Calculated properties

* Au2Zn2In in P4/mbm, (100) surface, 7.8 Å film: r²SCAN+SOC electron work function 4.47 eV
* orthorhombic HfZrBi in Pnma, (100) facet, 11.2 Å thick layer: HSE06 electron work function 3.13 eV
* tetragonal Y4ZnAl3 in P4/mmm, (110) facet, 12.4 Å thick layer: r²SCAN+SOC electron work function 3.53 eV
* platinum monoboride, (11-20) slab, ~9 Å thick: PBEsol electron work function 5.22 eV
* NiVO4 in C2/c, (110) surface, 13.6 Å film: HSE06 (remark: doubtful: the run may have ended in a false, metastable or unconverged electronic or spin state) electron work function 8.25 eV
* hexagonal Mg3RhAl3Si2 in P-62m, (10-10) facet, 17.4 Å thick layer: HISS electron work function 4.02 eV
* tetragonal W4Cr5 in I4/mmm, (110) facet, 12.6 Å thick layer: HSE06 electron work function 5.06 eV
* hexagonal PdAg3 in P63/mmc, (10-11) facet, 10.1 Å thick layer: HISS electron work function 4.33 eV
* orthorhombic WReS4 in Pmmn, nanosheet, 3-layer-thick film: r²SCAN+rVV10 electron work function 4.42 eV
* BaRh2In, (10-10) slab, around 12 Å in thickness, indices relative to the ordered structure's axes: r2SCAN electron work function 2.89 eV
* ZrPd2In, (110) slab, about 7 Å thick, with aluminum in place of the outermost indium: BLYP electron work function 3.83 eV
* hexagonal CoNiAs in P-62m, (10-10) facet, 5.2 Å thick layer: r2SCAN electron work function 4.83 eV